DFT results

At the WC level, LiCuHPS4 in P1 (remark: doubtful: it includes the strain energy of another functional's geometry) shows an energy of mixing ΔE_mix (reference states: Cu2HPS4 and Li2HPS4, both in space group P1) of 0.328 meV atom⁻¹.